First-principles data

Crystal & Space group & Theory & Result \\
\hline
Rb2USe3S & #71 & r2SCAN+rVV10 & U–S nearest-neighbor distance 2.57 Å; U–Se nearest-neighbor distance 2.60 Å; Rb–Se nearest-neighbor distance 3.45 Å \\
copper cobalt oxide (CuCo2O4) & #160 & r2SCAN+U & Co–O nearest-neighbor distance 1.91 Å; Cu–O nearest-neighbor distance 1.92 Å \\